Compound	Case	Functional	Remark	Result
NBN* → BN* + N* on Ru(10-15)	-	optB88-vdW//rev-vdW-DF2	not checked against measurements	reaction energy for separately adsorbed reactants and products -0.61 eV
surface reaction AlHBr* → AlH* + Br* on the Al-terminated γ-TiAl(110) surface	-	optB88-vdW//rev-vdW-DF2	this method puts whole depositions too far uphill	reaction energy for separately adsorbed reactants and products 0.13 eV
scission of surface-bound Ir(CH2CHCH2)(CO) into surface-bound Ir(CO) and CH2CHCH2 on the Al/Ir termination of IrAl(110)	-	optB88-vdW//rev-vdW-DF2	this method puts whole depositions too far uphill	reaction energy for separately adsorbed reactants and products 0.41 eV
reaction Ti(NH2)CpCl2* → TiCp(NH)Cl2* + H* on N/Ti-terminated TiN(100)	-	optB88-vdW//rev-vdW-DF2	this method puts whole depositions too far uphill	reaction energy for separately adsorbed reactants and products 0.87 eV
cyclo[C(CH2CH3)(SiH)CHCHCHCH]* → cyclo[C(CH2CH3)(Si)CHCHCHCH]* + H* on Ni-terminated δ-Ni2Si(100) (axes b < a < c)	-	RPBE//rev-vdW-DF2	not checked against measurements	reaction energy for separately adsorbed reactants and products -0.21 eV
CHNH(ads) → CNH(ads) + H(ads) on tetragonal MoSi2(110) (Mo/Si termination)	-	rev-vdW-DF2	not checked against measurements	reaction energy for separately adsorbed reactants and products 0.94 eV
amorphous Si36O75H6 cell representing SiO2 with one OH per six silicon atoms	reaction Si-OH + H2O → Si-OH + H2O of one molecule with one Si-OH bond, lowest found in a search over such bonds	rev-vdW-DF2 on r2SCAN+rVV10 geometries	the same calculation in r2SCAN+rVV10 missed its lab check on reaction energies; the glass is a bond-switching model; an exchange, so it measures only a rearrangement of the glass	E_products − E_reactants (free molecule and empty glass as reactants, byproduct removed to the gas phase) -0.08 eV
Rh(211): Rh(CH3C(O)CHC(CH2)O)(C2H4)2* -> Rh(C2H4)2* + CH3C(O)CHC(CH2)O*	-	optB88-vdW//rev-vdW-DF2	this method puts whole depositions too far uphill; a pose with a barely broken bond is lower	reaction energy for separately adsorbed reactants and products -0.29 eV